Simulation summary

| Compound | System | Theory | Remark | Nearest surface Si distance from adsorbate Ru [Å] | Shortest Ru(adsorbate)–Ru(surface) bond length [Å] | Nearest surface Ru distance from adsorbate F [Å] | Nearest surface Si distance from adsorbate F [Å] | max. Ru-F bond length (adsorbate) [Å] |
|---|---|---|---|---|---|---|---|---|
| Ru/Si-terminated CsCl-type RuSi(110) precovered with 6.2 Cl per nm², with RuF5 adsorbed | 0.97 nm² surface supercell | rev-vdW-DF2 | the surface itself rearranges; an adsorbed state may be short-lived; the search may have missed a lower arrangement of the layer | 2.38 | 2.75 | 2.13 | 1.73 | 2.34 |